AlAs₄Ga₃In₂P₂ (space group No. 8) by LDA (remark: doubtful: it includes the strain energy of another functional's geometry) → ΔH_f -0.29 eV/atom
In₂Te (space group No. 12) by HSEsol → near-Fermi-level density of states (DOS, window half-width ≈ 0.2 eV) 0.171 states/eV per atom
ordered In₀.₂Ga₀.₈As (space group No. 160) by PET-OMat-S (machine-learned potential) → ΔH_f -0.29 eV/atom
Cl₆CsInZn (space group No. 149) by revTPSS (remark: doubtful: it includes the strain energy of another functional's geometry) → ΔH_f -1.37 eV/atom
Cd4HgS4Te (space group Imm2), -2% biaxial strain in the (001) plane by HSE06 (remark: without LO-TO splitting) → ω_max(Γ) 286 cm-1
2H-AlAuO₂ (space group No. 194) by rSCAN (remark: doubtful: it includes the strain energy of another functional's geometry) → ΔH_f -2.07 eV/atom
PtRhScSn (space group No. 119) by PET-MAD-S 1.6 (machine-learned potential) → elastic constant C44 65.83 GPa, Voigt-Reuss-Hill Poisson ratio ν_VRH 0.358, polycrystalline longitudinal elastic wave velocity v_l 4.262 km s⁻¹, polycrystalline shear wave velocity 2.007 km s⁻¹, elastic Debye temperature θ_D 261.8 K
CsIrS₂ (space group No. 166) by PBEsol on HSE06 bands with spin–orbit coupling → direction-averaged μ_e at 300 K 97.58 cm²/(V s), basal-plane electron mobility at 300 K 119.1 cm²/(V s), electron mobility along the c axis at 300 K 54.60 cm²/(V s), μ_p at 300 K (isotropic average) 16.41 cm²/(V s), hole mobility in the ab plane at 300 K 21.86 cm²/(V s), hole mobility μ_h along [001] at 300 K 5.493 cm²/(V s)
ordered In₀.₇₅Al₀.₂₅N (space group No. 160) by PET-MAD-S 1.6 (machine-learned potential) (remark: without LO-TO splitting) → ω_max(Γ) 763 cm-1
TaPd (space group P4/nmm) by HSE06 → near-Fermi-level density of states (DOS, window half-width ≈ 0.2 eV) 0.359 states/eV per atom, mean Fermi speed 6.057 10⁵ m/s
AgAlCu (space group No. 187) by SevenNet-0 (machine-learned potential) → G_H 22.56 GPa, Young's modulus (Voigt–Reuss–Hill average) 63.40 GPa, elastic constant C11 159.4 GPa, elastic constant C12 106.0 GPa, elastic constant C13 81.59 GPa, elastic constant C33 148.2 GPa
TiO₂ (titanium dioxide) (space group No. 62) by PBEsol → lowest zone-center optical phonon frequency (negative if imaginary) 84.87 cm-1, direction-averaged lattice contribution to the thermal conductivity at 300 K 10.22 W/mK, direction-averaged lattice contribution to the thermal conductivity at 300 K with every element isotopically pure 10.27 W/mK [experiment: TiO2 (tetragonal): thermal conductivity = 8.3 W/(m K)]